Ca2N2F in No. 15, +2% biaxial strain in the (001) plane, other dimensions held; r2SCAN-L; density of electronic states g(E) within roughly 0.2 eV on either side of the Fermi level 0.298 states/eV per atom
NbMnRuIr in No. 216, -0.5% biaxial strain in the (111) plane; DFT-LDA; density of electronic states g(E) within roughly 0.2 eV on either side of the Fermi level 0.456 states/eV per atom; mean Fermi velocity ⟨v_F⟩ 3.982 10⁵ m/s; near-E_F spin polarization 30.19 %; maximum spin magnetic moment on a single atom 3.536 μB
CaVSb2 in R3m; r²SCAN; density of electronic states g(E) within roughly 0.2 eV on either side of the Fermi level 0.720 states/eV per atom; mean Fermi velocity ⟨v_F⟩ 3.243 10⁵ m/s; near-E_F spin polarization 48.82 %; maximum spin magnetic moment on a single atom 2.165 μB
CaZn3 in No. 221; DFT-LDA; density of electronic states g(E) within roughly 0.2 eV on either side of the Fermi level 0.527 states/eV per atom; mean Fermi velocity ⟨v_F⟩ 7.591 10⁵ m/s
L12 Pt3Ag; r2SCAN+SOC; density of electronic states g(E) within roughly 0.2 eV on either side of the Fermi level 0.939 states/eV per atom
Ni3Ga2Ge in No. 164; GGA-PBEsol; density of electronic states g(E) within roughly 0.2 eV on either side of the Fermi level 0.343 states/eV per atom; G_Hill 39.70 GPa; VRH-averaged elastic modulus E 110.5 GPa; elastic stiffness coefficient c11 236.3 GPa; elastic stiffness coefficient c12 143.5 GPa; elastic stiffness coefficient c13 127.2 GPa
La3In2Ge in No. 164; r²SCAN; density of electronic states g(E) within roughly 0.2 eV on either side of the Fermi level 0.484 states/eV per atom; directionally averaged bare plasma frequency 3.001 eV; free-carrier plasma energy in the ab plane 2.899 eV; c-axis Drude plasma frequency 3.193 eV; ρ_0λ averaged over transport directions 28.44 10⁻¹⁶ Ω m²; in-plane ρλ product 29.16 10⁻¹⁶ Ω m²
ScYIr4 in No. 216; mBEEF; density of electronic states g(E) within roughly 0.2 eV on either side of the Fermi level 0.677 states/eV per atom